Calculated properties

## α-cristobalite SiO$_2$(101) surface with 4.9 single silanol groups/nm², reaction O-AlMe(OiPr)* + OH → O-AlMe(OCMe2)* + H2O (hydrogen abstraction by a radical; following O-H* + AlMe2(OiPr) → O-AlMe(OiPr)* + CH4; the grafted Al is bonded to one O and one OH of the surface), simulation box cross-sectional area: 1.63 nm2
r²SCAN+rVV10 results
remark: not checked against measurements
reaction energy after byproduct desorption, relative to the separated reactants: -1.15 eV
E(adsorbed products before desorption) − E(separated reactants): -1.83 eV
energy change on desorption of the product molecule (adsorbed → gas): 0.67 eV

## surface step ZrBr$_4$* + AlI$_3$* → AlBrI$_3$* + ZrBr$_3$* at the Al-terminated (110) facet of D0_23-type ZrAl$_3$
harmonic transition-state theory on rev-vdW-DF2 results
remark: this method missed its lab check on barriers; further bonds break past the saddle
log10 k$_{fwd}$ (s⁻¹ per site, unit coverages) at 200 °C: -3.5
log10 k$_{fwd}$ (s⁻¹ per site, unit coverages) at 300 °C: -0.6
log10 k$_{fwd}$ (s⁻¹ per site, unit coverages) at 400 °C: 1.5
common logarithm of the rate constant of the back reaction in s⁻¹ per site, at 300 °C and unit coverages: 12.3

## a-InGaZnO (In:Ga:Zn = 3:1:1), O atom (bonded to 4 In; 3.14 Å from the defect) at an O vacancy (charge 0; the missing O was bonded to 1 In and 2 Ga; nearest metals In at 1.5 Å, Ga at 1.6 Å, Ga at 2.4 Å, Zn at 2.7 Å and In at 3.4 Å)
r2SCAN results
remark: not checked against measurements; a learned potential made the glass; with the core hole its sign may differ
initial-state O 1s core-level binding energy shift relative to the O average in the defect-free film: 0.07 eV
O 1s BE shift (initial state only, same atom, defective minus pristine): 0.33 eV

## amorphous In-Ga mixed oxide with a molar In-to-Ga ratio of 3:1, O atom (bonded to 2 In and 1 Ga; 3.26 Å from the defect) at an O vacancy (charge +2; the missing O was bonded to 2 In and 1 Ga; nearest metals Ga at 2.1 Å, In at 2.5 Å, In at 2.7 Å, In at 3.1 Å and In at 3.2 Å)
HSE06 on r²SCAN geometries results
remark: such values missed their lab check; a learned potential made the glass
¹⁷O QCC (C_Q): 5.21 MHz

## fragmentation SiBr$_3$CH$_3$(a) → SiBr$_3$(a) + CH$_3$(a) on (210)-oriented TiSi with silicon termination (axis convention b < c < a)
optB88-vdW//rev-vdW-DF2 results
remark: the same calculation in rev-vdW-DF2 missed its lab check; only an estimate, as no saddle converged
E$_a$ from the adsorbed reactant: 0.70 eV
E$_{TS}$ − E(gas-phase reactant): -0.17 eV

## a-InGaZnO (In:Ga:Zn = 5:1:6), O atom (bonded to 2 In and 2 Zn; 3.91 Å from the defect) at interstitial H (charge -1; as H on metal; nearest metals Zn at 1.6 Å, In at 2.0 Å, In at 3.3 Å, In at 3.3 Å and Zn at 3.4 Å)
r2SCAN results
remark: such values missed their lab check; a learned potential made the glass; usually not the lowest form at this charge
¹⁷O QCC (C_Q): 5.02 MHz
EFG asymmetry parameter η: 0.31

## aqueous conversion of [Cd(C3H3O4)(H2O)5]⁺ (octahedral, singlet, ligand bound by 1 carboxyl O, protonated at carboxyl O) to [Cd(C3H3O4)(H2O)4]⁺ (octahedral, singlet, ligand bound by 2 carboxyl O, protonated at carboxyl O), balanced by liquid water; ligand, in any protonation state: malonate
r²SCAN-D4/SMD//B3LYP-D4 with no outer waters results
remark: not checked against measurements
standard Gibbs energy change at 25 °C: 14.5 kJ/mol

## amorphous Ga-Zn oxide (Ga:Zn = 1:2), Ga atom (bonded to 4 O; 3.58 Å from the defect) at interstitial H (charge -1; as a hydroxyl; nearest metals Ga at 2.3 Å, Zn at 2.4 Å, Zn at 2.6 Å, Zn at 2.7 Å and Zn at 3.0 Å)
r2SCAN results
remark: not checked against measurements; a learned potential made the glass; metals trap two of the electrons, and in HSE06 such forms are almost never as stable as charge +1; includes a lasting rearrangement of the glass; without the cell's charged background, about 0.2 eV higher per unit of positive charge; with the core hole its sign may differ
initial-state Ga 1s core-level binding energy shift relative to the Ga average in the defect-free film: 0.11 eV
Ga 1s BE shift (initial state only, same atom, defective minus pristine): 0.20 eV